[PET-OMat-S (machine-learned potential)] Nb2Mn3Al (P4/mmm): elastic constant C44 = 61.25 GPa, Poisson's ratio (Hill average) = 0.299, longitudinal speed of sound in a polycrystal = 5.942 km/s, transverse speed of sound in a polycrystal = 3.180 km/s, elastic Debye temperature = 439.0 K
[rSCAN] Co2GaGe (Fm-3m): net moment = 0.35 μB per atom